LAK with a full core hole on r2SCAN geometries run on low-density amorphous InGaZnO4 (5.53 g/cm³), O atom (neighbours Ga at 1.83 Å (which has 5 O), In at 2.12 Å (6 O), In at 2.13 Å (5 O)), defect-free, quenched sample 6, 1 eV broadening, energy scale calibrated to ZnO's measured peak (remark: such values missed their lab check; a learned potential made the glass) finished: O K-edge absorption onset at a cross section of 0.25 Mb = 531.97 eV, centroid energy of the O K-edge absorption spectrum between 528 and 548 eV = 538.49 eV, energy of the 1st of 2 peaks in the oxygen K-edge X-ray absorption spectrum = 534.5 eV, position of the 2nd of 2 oxygen K-edge absorption peaks = 538.2 eV
r2SCAN with half a core hole run on non-crystalline Ga-Zn oxide of metal composition Ga:Zn = 1:1, O atom (of a hydroxyl; neighbours Ga at 1.83 Å (which has 4 O), Ga at 1.92 Å (5 O); H at 1.013 Å; 1.01 Å from the defect) at interstitial H (charge +1; as a hydroxyl; nearest metals Zn at 2.5 Å, Ga at 2.5 Å, Ga at 2.5 Å, Ga at 2.6 Å and Zn at 2.8 Å), 1 eV broadening, energy scale calibrated to ZnO's measured peak (remark: such values missed their lab check; a learned potential made the glass; includes a lasting rearrangement of the glass) finished: O K-edge absorption onset at a cross section of 0.25 Mb = 534.00 eV, centroid energy of the O K-edge absorption spectrum between 528 and 548 eV = 540.89 eV, energy of the 1st of 2 peaks in the oxygen K-edge X-ray absorption spectrum = 540.0 eV, position of the 2nd of 2 oxygen K-edge absorption peaks = 542.1 eV